- amorphous InGaZnO4 of low density (4.75 g/cm³), O atom (bonded to 2 Ga and 1 Zn; 1.81 Å from the defect) at interstitial H (charge +1; as a hydroxyl; nearest metals Zn at 2.4 Å, Ga at 2.5 Å, Ga at 2.6 Å, In at 2.8 Å and In at 3.0 Å): HSE06 on r²SCAN geometries (remark: such values missed their lab check; a learned potential made the glass; includes a lasting rearrangement of the glass) C_Q(¹⁷O) 4.76 MHz